Computed values

r2SCAN gives VWP2 (space group Pmc21) a vanadium electric field gradient (Vzz) of 2.61 ×10²¹ V/m², an EFG asymmetry parameter η at the V site of 0.82, a V NQCC (absolute value) of 3.28 MHz, a highest nuclear quadrupole resonance frequency of vanadium of 0.654 MHz, a tungsten electric field gradient (Vzz) of 17.2 ×10²¹ V/m² and an EFG asymmetry parameter η at the W site of 0.29. r2SCAN+rVV10 predicts that Sr2ScHfAs4 (space group P2/m) has a scandium electric field gradient (Vzz) of 0.42 ×10²¹ V/m², an EFG asymmetry parameter η at the Sc site of 0.85, a Sc NQCC (absolute value) of 2.22 MHz, a highest nuclear quadrupole resonance frequency of scandium of 0.438 MHz, a hafnium electric field gradient (Vzz) of -2.93 ×10²¹ V/m² and an EFG asymmetry parameter η at the Hf site of 0.88. r2SCAN predicts that Bi₄V₂O₁₁ (space group P1̄) has a vanadium electric field gradient (Vzz) of -3.56 ×10²¹ V/m², an EFG asymmetry parameter η at the V site of 0.49, a V NQCC (absolute value) of 4.48 MHz and a highest nuclear quadrupole resonance frequency of vanadium of 0.935 MHz. r2SCAN+rVV10 gives Ga₂GeSb (space group I4̄2d) a gallium electric field gradient (Vzz) of -3.96 ×10²¹ V/m², an EFG asymmetry parameter η at the Ga site of 0.81, a Ga NQCC (absolute value) of 16.4 MHz, a highest nuclear quadrupole resonance frequency of gallium of 9.03 MHz, a germanium electric field gradient (Vzz) of -0.65 ×10²¹ V/m² and an EFG asymmetry parameter η at the Ge site of 0.00. r2SCAN+U gives CsRb₂CrF₆ (space group P1̄) a cesium electric field gradient (Vzz) of -7.06 ×10²¹ V/m², an EFG asymmetry parameter η at the Cs site of 0.94, a Cs NQCC (absolute value) of 0.585 MHz, a highest nuclear quadrupole resonance frequency of cesium of 0.114 MHz, a rubidium electric field gradient (Vzz) of -2.60 ×10²¹ V/m² and an EFG asymmetry parameter η at the Rb site of 0.93. r2SCAN gives Ni₄CuGe (space group C2/m) a copper electric field gradient (Vzz) of 3.69 ×10²¹ V/m², an EFG asymmetry parameter η at the Cu site of 0.66, a Cu NQCC (absolute value) of 19.6 MHz, a highest nuclear quadrupole resonance frequency of copper of 10.5 MHz, a germanium electric field gradient (Vzz) of 3.51 ×10²¹ V/m² and an EFG asymmetry parameter η at the Ge site of 0.08. r2SCAN+U predicts that Bi₂ZnCrO₆ (space group P1) has a zinc electric field gradient (Vzz) of 4.58 ×10²¹ V/m², an EFG asymmetry parameter η at the Zn site of 0.72, a Zn NQCC (absolute value) of 13.5 MHz, a highest nuclear quadrupole resonance frequency of zinc of 3.74 MHz, a chromium electric field gradient (Vzz) of -7.33 ×10²¹ V/m² and an EFG asymmetry parameter η at the Cr site of 0.60. r2SCAN+rVV10 gives C₁₄H₁₉BF₂O₃ (space group P1̄) a boron electric field gradient (Vzz) of 0.53 ×10²¹ V/m², an EFG asymmetry parameter η at the B site of 0.12, a B NQCC (absolute value) of 0.519 MHz and a highest nuclear quadrupole resonance frequency of boron of 0.260 MHz. r2SCAN+U predicts that BaCu₂Ge₃O₉·H₂O (space group Cmcm) has a barium electric field gradient (Vzz) of -11.9 ×10²¹ V/m², an EFG asymmetry parameter η at the Ba site of 0.22, a Ba NQCC (absolute value) of 68.1 MHz, a highest nuclear quadrupole resonance frequency of barium of 34.3 MHz, a copper electric field gradient (Vzz) of -12.7 ×10²¹ V/m² and an EFG asymmetry parameter η at the Cu site of 0.13. r2SCAN+rVV10 predicts that Cs₄RbK₃I₈ (space group R3̄m) has a rubidium electric field gradient (Vzz) of 1.10 ×10²¹ V/m², an EFG asymmetry parameter η at the Rb site of 0.00, a Rb NQCC (absolute value) of 3.54 MHz, a highest nuclear quadrupole resonance frequency of rubidium of 1.77 MHz, a potassium electric field gradient (Vzz) of 0.34 ×10²¹ V/m² and an EFG asymmetry parameter η at the K site of 0.35. r2SCAN+rVV10 gives SrAg₂TeSe₄ (space group Imma) a strontium electric field gradient (Vzz) of -1.03 ×10²¹ V/m², an EFG asymmetry parameter η at the Sr site of 0.69, a Sr NQCC (absolute value) of 7.58 MHz, a highest nuclear quadrupole resonance frequency of strontium of 1.21 MHz, a tellurium electric field gradient (Vzz) of -4.41 ×10²¹ V/m² and an EFG asymmetry parameter η at the Te site of 0.29. r2SCAN predicts that Ba₂CaPt₉ (space group R3̄m) has a barium electric field gradient (Vzz) of -1.95 ×10²¹ V/m², an EFG asymmetry parameter η at the Ba site of 0.00, a Ba NQCC (absolute value) of 11.1 MHz, a highest nuclear quadrupole resonance frequency of barium of 5.56 MHz, a calcium electric field gradient (Vzz) of 3.57 ×10²¹ V/m² and an EFG asymmetry parameter η at the Ca site of 0.00.